Calculated properties

Au3MgSr2As4 (P-4m2, #115) / r²SCAN / calculated band gap 0.00 eV
AuRhBa2 (P21/m, #11) / r²SCAN / density of electronic states at εF 0.15 per eV per atom
Ti2Mn3Co3O16 (Cm, #8) / r2SCAN+U / average partial charge on cobalt by Bader partitioning 1.68 e / average partial charge on manganese by Bader partitioning 2.00 e / average partial charge on titanium by Bader partitioning 2.40 e / average partial charge on oxygen by Bader partitioning -0.99 e
CaKRb3Cl6 (R-3c, #167) / r2SCAN with spin–orbit coupling / spin-splitting energy ΔE (VB) 0.00 meV / k-linear spin-splitting coefficient of the valence band 0.00 eV Å / conduction-electron spin splitting 0.00 meV / spin-splitting parameter α of the conduction band 0.00 eV Å
Sm(IO3)3 (samarium iodate) (P21/c, #14) / r²SCAN (remark: 4f levels left out) / band gap pressure coefficient -29.5 meV/GPa / calculated ∂Eg/∂(ln V) 0.93 eV / calculated logarithmic volume derivative of the minimum direct bandgap 0.51 eV / bulk modulus 31.5 GPa
ZrVCl6 (P-31c) / r2SCAN+U+rVV10 / maximum spin moment within an atomic sphere 2.45 Bohr magnetons
K2NaBiO4 (I-4) / r2SCAN shifted to the HSE06 gap / direct-transition absorption onset at α = 1 × 10⁴ cm⁻¹ 3.23 eV / calculated absorption onset energy minus bandgap 0.02 eV / direct-transition absorption onset at α = 10 × 10⁴ cm⁻¹ 3.56 eV / direct absorption coefficient at 589 nm 0.00 per μm / ideal solar conversion efficiency of a 0.5 micron thick PV cell without phonon-assisted absorption 2.6 %
CsCl-type TlSm / r²SCAN / bare conduction-electron plasma energy Ep 3.72 eV / first (lowest) plasmon energy 4.38 eV / extent of the optically clear region above the plasmon energy 0.00 eV / plasmonic FOM (−Re ε/Im ε) at 633 nm 0.24 / solar absorptivity of the opaque material 38 % / light transmittance τv of a 10 nm layer 19 %